crystal  symmetry  case  expt.  method  remark  result
Cs₂Te₃  Immm, no. 71  neutral native cesium interstitial (Csᵢ), supercell of 35 atoms, under cesium-rich conditions  -  PBEsol  -  formation energy 0.47 eV
FeIr₄Zn  P4/mmm, no. 123  -  -  PBEsol  not the ground state  cell volume per atom 13.5 Å^3/atom
AsOF  Cc, no. 9  silicon replacing arsenic (Si_As), 1 in every 12 substituted  -  PBEsol  doubtful: differences from other cells or methods may come from unequal k-meshes, smearings or other settings  largest on-site spin moment 0.835 Bohr magnetons
YPSe₄  P1̄, no. 2  free-standing 2D crystal, 1L  -  HSE06+D3(BJ)  -  theoretical smallest direct gap 2.491 eV; hole effective mass (harmonic mean over directions) 1.085 m0
BaCaTe4  P4/nbm  (100) surface, 13.8 Å film  -  N12  -  theoretical band gap 0.80 eV
Zr₂Mo₃Si₄  P2₁/c, no. 14  -  -  HSE06  -  density of states within about 0.4 eV of the Fermi energy 0.458 states/eV per atom
Cu₃Nb₂O₈  P1̄, no. 2  calcium replacing copper (Ca_Cu) (site 1 of 2), 1 in every 6 substituted  -  SevenNet-l3i5 (machine-learned potential)  not the ground state  energy of substitution -5.15 eV
SrZnSi  P63/mmc  Ge substituting for Si, 1 in 8  -  HSE06  -  density of states within about 0.4 eV of the Fermi energy 0.158 states/eV per atom
ordered BaSe₀.₅Te₀.₅  Pmmn, no. 59  -  -  r2SCAN  -  GH 20.18 GPa; aggregate Young's modulus Y (VRH) 50.65 GPa; polycrystalline Poisson's ratio ν (Hill average) 0.255; longitudinal wave speed cL in a polycrystal 3.518 km/s; transverse wave speed cT in a polycrystalline solid 2.018 km/s; elastic Debye temperature θD 194.6 K
ICl  Cm, no. 8  sulfur replacing chlorine (S_Cl) (2-fold site), 1 in every 16 substituted  -  HISS  -  theoretical largest eigenvalue gap in the neighborhood of the Fermi level 1.771 eV; theoretical E_LUMO − E_HOMO 1.743 eV; net μ_spin per cell 1 Bohr magnetons; largest on-site spin moment 0.529 Bohr magnetons
La3Si2C2  I4/mmm  -  -  r2SCAN+SOC  -  density of states within about 0.2 eV of the Fermi energy 0.655 states/eV per atom
Hf₃Zn₃N  Fd3̄m, no. 227  gallium replacing zinc (Ga_Zn) (12-fold site), 1 in every 12 substituted  -  HSE06  -  density of states within about 0.4 eV of the Fermi energy 0.473 states/eV per atom
CdO  P6₃/m, no. 176  -  CdO (cubic, Fm-3m): density 8150 kg/m³, or 8.15 g/cm³ (298 K)  HSE06  -  lattice constant a 8.610 Å; lattice constant c 3.725 Å; calculated density 5.350 g cm⁻³; mean nearest-neighbor separation 2.136 Å; shortest interatomic distance 2.136 Å
HfNb3WC5  R3m  -  -  HISS  -  density of states within about 0.4 eV of the Fermi energy 0.238 states/eV per atom
MoPt₂Si₃  Pmc2₁, no. 26  iridium replacing platinum (Ir_Pt) (10-fold site), 1 in every 8 substituted  -  r2SCAN+SOC  -  density of states within about 0.4 eV of the Fermi energy 0.186 states/eV per atom
InAlBi2  I-42d  Sn substituting for In, 1 in 8  -  r2SCAN  -  lattice constant a 6.597 Å; lattice constant c 13.06 Å; average nearest-neighbor distance at the 4-coordinate dopant site 2.972 Å; ΔV_atom/V_atom 0.819 %
W2S3Te  P2/m  sheet, 1 layer  -  r2SCAN+D3(BJ)-ATM+SOC  doubtful  ionization energy 4.79 eV
CrSCl  Pmmn, no. 59  free-standing 2D crystal, 1L  -  HSE12  -  largest on-site spin moment 2.959 Bohr magnetons
La₃ZnN  -  (112̄0)-oriented film, approximately 11 Å thick, indexed in the unit cell of the ordered structure  -  SG4  -  density of states within about 0.2 eV of the Fermi energy 0.925 states/eV per atom
LiScI₄  C2/m, no. 12  free-standing 2D crystal, 2-layer slab  -  rVV10  doubtful  hole effective mass (harmonic mean over directions) 0.688 m0
ZrTa2MoS8  Pmm2  -  -  PBEsol  -  density of states within about 0.4 eV of the Fermi energy 0.506 states/eV per atom; largest on-site spin moment 0.000 Bohr magnetons
Zn₄N₂HF  F222, no. 22  -  -  PET-MAD-S 1.6 (machine-learned potential)  -  mixing enthalpy with respect to I41/amd Zn₂NF and I41/amd Zn₂NH 7.121 meV/atom
Rh₄InSn₆  I4̄2m, no. 121  (001) surface, 9.7 Å thin film  -  vdW-DF2  -  electron work function 4.78 eV
Ca₂Pd₄InSb₃  P4̄m2, no. 115  neutral antisite indium on the antimony sublattice (In_Sb) (4-fold site), 30-atom host supercell  -  r2SCAN  -  average outward movement of the atoms coordinating the defect site 0.037 Å; maximum atomic displacement in the host lattice 0.050 Å
antiperovskite Ti₃InN  -  zirconium replacing titanium (Zr_Ti), x_Zr = 16.7%  -  HSE06  -  theoretical E_LUMO − E_HOMO 0.000 eV
K3Cl2I  P-3m1  -  -  PBEsol  -  elastic stiffness coefficient c13 12.22 GPa; elastic stiffness coefficient c33 22.93 GPa; elastic stiffness coefficient c44 12.55 GPa; polycrystalline Poisson's ratio ν (Hill average) 0.272; longitudinal wave speed cL in a polycrystal 3.273 km/s; transverse wave speed cT in a polycrystalline solid 1.832 km/s
ordered Mg₀.₅Zn₀.₅Te  Pnma, no. 62  (001) surface, 11.5 Å thin film  -  N12-SX  -  theoretical smallest direct gap 2.649 eV
Ba₃Cr₂S₆  R3̄c, no. 167  -  -  vdW-DF2  not the ground state  largest on-site spin moment 2.837 Bohr magnetons
TaVO₅  Pnma, no. 62  -  -  LAK  -  theoretical largest eigenvalue gap in the neighborhood of the Fermi level 2.699 eV; theoretical E_LUMO − E_HOMO 2.699 eV
AsSe₂  C2, no. 5  free-standing 2D crystal, 1L  -  rVV10  -  electron affinity 3.90 eV
La₄AgAl  P4/mmm, no. 123  -  -  r2SCAN-L  doubtful: it includes the strain energy of another functional's geometry  formation energy -0.19 eV per atom
CdHg₂Te₃  Pm, no. 6  thallium replacing mercury (Tl_Hg) (site 3 of 4), 1 in every 8 substituted  -  SCAN+rVV10  -  theoretical E_LUMO − E_HOMO 0.000 eV